Calculated properties

| Crystal | Space group | Functional | Shear modulus [GPa] | Young's modulus [GPa] |
|---|---|---|---|---|
| Sc15Mg6B18F2 | P31m | r²SCAN | 73 | 176 |
| FeHfMnSi₂Zr | Pmc2₁ | r²SCAN | 97 | 236 |
| Be₈OsV₃ | P3m1 | r²SCAN | 172 | 398 |
| CuAu4Be | P4/mmm | r²SCAN | 27 | 76 |